Calculated properties

formula, space group, case, method, remark, result
(110)-oriented orthorhombic Ta₂O₅ surface, "Cmmm, No. 65", 11.1 Å film, PBEsol, -, surface energy 0.7 J/m^2
(010)-oriented orthorhombic Ga₂AlAs₃ surface, "Imm2, No. 44", 18.1 Å film, PBEsol, -, IP 5.1 eV
monoclinic AlGaP₂Se₈, "C2, No. 5", "substitutional Cl impurity at the Se site (site 3 of 4), 12.5% Cl", PBE+D3(BJ), -, net spin magnetic moment per cell 1 μB; maximum atom-resolved spin moment 0.137 μB
RuCo6, C2/m, -, LDA, -, "near-Fermi-level density of states (DOS, window half-width ≈ 0.4 eV) 1.650 states/eV per atom; spin polarization around the Fermi energy -10.95 %; maximum atom-resolved spin moment 1.318 μB"
rhombohedral Co₂TiSnO₆, "R3, No. 146", -, PBEsol, -, calculated density 5.971 g cm⁻³; mean NN distance 1.967 Å; lattice parameter a 5.127 Å; unit-cell edge length c 13.94 Å; mean interatomic distance between titanium and its 6 nearest neighbouring atoms 1.995 Å; mean interatomic distance between tin and its 6 nearest neighbouring atoms 2.085 Å
Y4C4IBr3, -, sheet, revPBE, doubtful, "near-Fermi-level density of states (DOS, window half-width ≈ 0.4 eV) 0.235 states/eV per atom"
trigonal GaAl₂P₂As, "P3m1, No. 156", "neutral Ga-on-As antisite, 24-atom cell, from the pure elements", MACE-MPA-0+D3(BJ) (machine-learned potential), -, E_f 1.7 eV
orthorhombic Sn₃Si₅, "Amm2, No. 38", "neutral vacancy on the Sn sublattice (next to 3 Si and 1 Sn), 32-atom cell", PBEsol, -, "avg. 1NN radial relaxation around the defect (+ outward, − inward) -0.611 Å; largest host-atom relaxation distance 2.035 Å"